First-principles data

| formula | system | method | remark | result |
|---|---|---|---|---|
| bare W(110) slab | reaction Y(MeCp)3 → C18H20Y* + H* (by C-H scission; Y(MeCp)3 = tris(methylcyclopentadienyl)yttrium) at a full inhibitor layer of aniline (bound by aniline → C6H6N* + ½ H2; 2.7 per nm²), A = 1.48 nm² per cell | optB88-vdW//r2SCAN+rVV10 | not checked against measurements; the inhibitors move aside, over an unknown barrier | ΔE‡ relative to the separated reactants 0.03 eV; activation barrier relative to the adsorbed state 1.26 eV; ΔETS, inhibited minus uninhibited surface, each at its best site 3.00 eV; reaction energy to the adsorbed products, relative to the separated reactants -0.62 eV |
| hydroxylated monoclinic ZrO2(-111), with 4.5 bridging OH per nm², carrying the product of O-H* + MoOF4 → O-MoOF3* + HF | reaction MoOF3* + H2 → MoHF3(OH)*, 1.33 nm² cell | HSE06-D3(BJ)//r2SCAN+rVV10 | not checked against measurements | ΔE‡ relative to the separated reactants 1.31 eV; reaction energy to the adsorbed products, relative to the separated reactants 0.02 eV |
| bare cubic TaN(100), distorted | reaction MoCl5 → MoCl4* + Cl* at a full inhibitor layer of butylphosphonic acid (bound by BuPO3H2 → PC4H10O3* + ½ H2; 5.2 per nm²), 1.54 nm² cell | r2SCAN+rVV10 | not checked against measurements; a structure isn't fully relaxed; from a constrained structure, not a true saddle; the ideal slab's distortion is peculiar to this cell | ΔE‡ relative to the separated reactants 3.15 eV; ΔETS, inhibited minus uninhibited surface, each at its best site 10.54 eV |
| bare Mo(110) slab | reaction MoF6 → MoF5* + F* at a full inhibitor layer of pyridine (bound by pyridine → C5H4N* + ½ H2; 4.6 per nm²), A = 1.54 nm² per cell | optB88-vdW//r2SCAN+rVV10 | not checked against measurements; from a constrained structure, not a true saddle; the top may be a constrained point on the way into the layer | ΔE‡ relative to the separated reactants -0.71 eV; ΔETS, inhibited minus uninhibited surface, each at its best site 2.03 eV |
| amorphous Al2O3 with 7.2 OH per nm², carrying the product of O-H* + Ru(EtCp)(dmpd) → O-Ru(EtCp)* + Hdmpd | reaction Ru(EtCp)* + H2 → RuH(EtCp)* + H* (with that H on an atom that held the fragment), 1.11 nm² cell | ωB97M-V//r2SCAN+rVV10 | not checked against measurements; one patch of a glass that a learned potential made; the slab has a lower form | ΔE‡ relative to the separated reactants 0.82 eV; reaction energy to the adsorbed products, relative to the separated reactants 0.06 eV |
| a-WO₃ surface (4.1 OH nm⁻²) representing the native oxide of tungsten | reaction O-H* + HfCl4 → O-HfCl3* + HCl at a full inhibitor layer of 3-hexyne (bound by hexyne + H* → C6H11*; 2.7 per nm²), less one molecule per cell,, A = 1.46 nm² per cell | r2SCAN+rVV10 | not checked against measurements; one patch of a glass that a learned potential made | ΔE‡ relative to the separated reactants -0.39 eV; activation barrier relative to the adsorbed state 0.64 eV; ΔETS, inhibited minus uninhibited surface, each at its best site 0.44 eV; ΔE, separated reactants → separated products -0.01 eV |
| Si(100)-(2×1) surface with one NH₂ and one H per dimer and all NH₂ groups aligned on one side of the row | reaction [C4H9S]* + MoO2Cl2 → Cl* + [C4H9S]MoO2Cl at a full inhibitor layer of butanethiol (bound by BuSH + NH2* → C4H9S* + NH3; 3.4 per nm²), less one molecule per cell,, A = 1.18 nm² per cell | HSE06-D3(BJ)//r2SCAN+rVV10 | not checked against measurements | ΔE‡ relative to the separated reactants -0.09 eV; activation barrier relative to the adsorbed state 1.24 eV; reaction energy to the adsorbed products, relative to the separated reactants -0.95 eV; ΔE, separated reactants → separated products 0.27 eV |
| clean TiN(100) | reaction [C6H5N]H* + AlHMe2 → [C6H5N]AlHMe* + CH4 (AlHMe2 = hydridodimethylaluminium) at a full inhibitor layer of aniline (bound by aniline → C6H6N* + ½ H2; 4.5 per nm²), A = 1.78 nm² per cell | rev-vdW-DF2//r2SCAN+rVV10 | not checked against measurements; the top may be a constrained point on the way into the layer | ΔE‡ relative to the separated reactants 0.69 eV |